DFT results

Within HSE06@PBE, ordered Hf0.25Zr0.75O2 in Pmm2, No. 25 (+6.75% shear strain between [100] and [010]) is found to have a theoretical smallest direct gap of 5.810 eV.
Within LAK, ordered Si0.5Sn0.5 in Pm-3m, No. 221 (remark: doubtful: it includes the strain energy of another functional's geometry) is found to have a ΔEf of 0.93 eV/atom.